Computed values

Formula	System	Functional	Remark	Removal energy (at the easiest site found, with any ligands taken from the surface) [eV]
rearranged OH-terminated amorphous SiO₂ after adsorption of 5.5 HCl/nm²	removal of one surface atom as H2O(g), simulation cell with a 1.45 nm² cross-section parallel to the surface	HSE06//r2SCAN+rVV10	not checked against measurements; a rebuilt layer, which a real surface needn't reach; an upper bound; one patch of a glass that a learned potential made	0.67
initially bare Al(100), after adsorbing 0.8 F per nm²	removal of one surface atom as Al(g), 1.27 nm² cell	rev-vdW-DF2//r2SCAN+rVV10	not checked against measurements; an upper bound	3.66
initially bare Cu(111), after adsorbing 4.6 O per nm²	removal of one surface atom as CuO(g), 0.66 nm² cell	rev-vdW-DF2//r2SCAN+rVV10	not checked against measurements; an upper bound	5.16
Si(111), with one H on each top Si atom, after adsorbing 6.9 H per nm²	removal of one surface atom as SiH2(g), 1.15 nm² cell	RPBE//r2SCAN+rVV10	not checked against measurements; a rebuilt layer, which a real surface needn't reach; an upper bound	1.76
initially bare Ru(10-10), after adsorbing 6.5 O per nm²	removal of one surface atom as RuO4(g), 0.92 nm² cell	r2SCAN+rVV10	not checked against measurements; an upper bound; r2SCAN+rVV10's magnetism here may be an artefact	9.74
initially bare Ag(111), after adsorbing 1.2 I per nm²	removal of one surface atom as AgI(g), 0.86 nm² cell	RPBE//r2SCAN+rVV10	not checked against measurements; an upper bound	2.04
hydroxylated α-Al₂O₃(0001) with 15.3 bridge-bonded OH per nm², after HF adsorption of 1.5 per nm²	removal of one surface atom as H2O(g), simulation cell with a 1.37 nm² cross-section parallel to the surface	HSE06//r2SCAN+rVV10	not checked against measurements; a rebuilt layer, which a real surface needn't reach; an upper bound	0.48
Br-exchanged hydroxylated wurtzite ZnO(0001) (initially 5.6 bridging OH per nm², 1.8 OH per nm² converted to Br)	removal of one surface atom as ZnBr2(g), simulation cell with a 1.08 nm² cross-section parallel to the surface	HSE06//r2SCAN+rVV10	not checked against measurements; a rebuilt layer, which a real surface needn't reach; an upper bound; the polar slab has an unscreened field	4.12
initially bare TiN(100), after replacing 5.6 N per nm² by 2 O each	removal of one surface atom as TiO2(g), 0.71 nm² cell	rev-vdW-DF2//r2SCAN+rVV10	not checked against measurements; a rebuilt layer, which a real surface needn't reach; an upper bound	7.32
β-Si3N4(0001) with 6.0 NH2 and 6.0 NH per nm², after adsorbing 0.7 HCl per nm²	removal of one surface atom as NH3(g), 1.50 nm² cell	HSE06//r2SCAN+rVV10	not checked against measurements; an upper bound	0.37
O/diamond(100), coverage 4.0 O nm⁻², adsorbed on the clean 2×1 reconstruction with symmetric dimers	removal of one surface atom as CO(g), simulation cell with a 1.01 nm² cross-section parallel to the surface	r2SCAN+rVV10	not checked against measurements; a rebuilt layer, which a real surface needn't reach; an upper bound; its electronic state is in doubt; r2SCAN+rVV10's magnetism here may be an artefact	2.49
Mo(110) surface carrying 1.2 adsorbed bromine atoms per nm², with no termination before adsorption	removal of one surface atom as Mo(g), simulation cell with a 0.84 nm² cross-section parallel to the surface	rev-vdW-DF2//r2SCAN+rVV10	not checked against measurements; an upper bound	7.90
a-InGaZnO₄ with surface OH (rearranged structure) after OH → F exchange at 5.2 sites/nm²	removal of one surface atom as ZnF2(g), simulation cell with a 1.16 nm² cross-section parallel to the surface	HSE06//r2SCAN+rVV10	not checked against measurements; an upper bound; one patch of a glass that a learned potential made	4.11
initially unpassivated InP(110) with chlorine adsorbed to an areal density of 4.1 atoms/nm²	removal of one surface atom as InCl(g), simulation cell with a 1.47 nm² cross-section parallel to the surface	RPBE//r2SCAN+rVV10	not checked against measurements; a rebuilt layer, which a real surface needn't reach; an upper bound	1.44
hydroxylated monoclinic HfO2(-111), with 2.3 terminal OH and 2.3 bridging OH per nm², after adsorbing 3.1 HF per nm²	removal of one surface atom as HfF4(g), 1.31 nm² cell	RPBE//r2SCAN+rVV10	not checked against measurements; an upper bound	4.31
initially bare Ge(100), with buckled dimers (p(2×2)), after adsorbing 6.3 N per nm²	removal of one surface atom as Ge(g), 1.28 nm² cell	RPBE//r2SCAN+rVV10	not checked against measurements; a rebuilt layer, which a real surface needn't reach; an upper bound	4.43